Cu2NiSnO4 (P2/m), at 300 K / r²SCAN+U / upper cut-off frequency enclosing 50% of the integrated spectral thermal conductivity κ(ω) for 100 nm grains: 103 cm⁻¹ / upper cut-off frequency enclosing 90% of the integrated spectral thermal conductivity κ(ω) for 100 nm grains: 229 cm⁻¹
Nd2Fe2O3Se2 (I4/mmm), at 300 K / r2SCAN / upper cut-off frequency enclosing 50% of the integrated spectral thermal conductivity κ(ω) for 100 nm grains: 93 cm⁻¹ / upper cut-off frequency enclosing 90% of the integrated spectral thermal conductivity κ(ω) for 100 nm grains: 400 cm⁻¹
lithium indium pyrophosphate (P2_1), at 600 K / r2SCAN / upper cut-off frequency enclosing 50% of the integrated spectral thermal conductivity κ(ω) for 100 nm grains: 55 cm⁻¹ / upper cut-off frequency enclosing 90% of the integrated spectral thermal conductivity κ(ω) for 100 nm grains: 255 cm⁻¹
Nb2Ir2InSb (I-42d), at 600 K / r2SCAN / upper cut-off frequency enclosing 50% of the integrated spectral thermal conductivity κ(ω) for 100 nm grains: 77 cm⁻¹ / upper cut-off frequency enclosing 90% of the integrated spectral thermal conductivity κ(ω) for 100 nm grains: 170 cm⁻¹